Calculated properties

compound, space group, case, method, cell parameter a [Å], lattice parameter b [Å], c [Å], density [g/cc], ⟨d_NN⟩ [Å], shortest Br nearest-neighbour distance [Å], measured
orthorhombic cesium lead bromide, Amm2, +1.2% uniaxial strain along [010], DFT-PBEsol, 5.938, 11.61, 11.46, 4.873, 3.109, 2.958, "unstrained CsPbBr3 (orthorhombic, Pnma): density = 4.86 g/cm³"